{"compound": "α-alumina", "space_group": "R-3c", "system": "H–Hf complex (Hᵢ–Hf_Al), spin-polarized, total moment 0 μB at charge state 0 and 1 μB at charge state -1", "method": "DD-r2SCAN", "offset ΔQ of the potential energy curve minima for charge states 0 and -1 [amu^½ Å]": 1.10, "largest atomic displacement between the 0 and -1 charge states [Å]": 0.10}
{"compound": "4H-silicon carbide", "system": "H–O complex (Hᵢ–O_C), C(h) site, total magnetization 0 μ_B (q = +3) and 1 μ_B (q = +2)", "method": "DD-r2SCAN", "remark": "one charge is never the lowest (negative U); the pair isn't bound at some charges", "offset ΔQ of the potential energy curve minima for charge states +3 and +2 [amu^½ Å]": 4.14, "largest atomic displacement between the +3 and +2 charge states [Å]": 0.85}